Calculated properties

formula & case & method & remark & activation energy barrier (E$_{a}$) [eV] & reverse activation energy from the adsorbed products [eV] & overall activation energy, largest rise from any state to a later one, with desorption included [eV] \\
\hline
amorphous SiO$_{2}$ surface with an OH density of 4.1 nm⁻² & reaction O-H* + O-SnCl3* → (O)2SnCl2* + HCl (later ligand exchange; following O-H* + SnCl4 → O-SnCl3* + HCl; the grafted Sn is bonded to one O and one OH of the surface), lateral cell area of 1.45 nm² & r²SCAN+rVV10 & this method missed its lab check on barriers; one patch of a glass that a learned potential made & 0.91 & 0.34 & 0.98 \\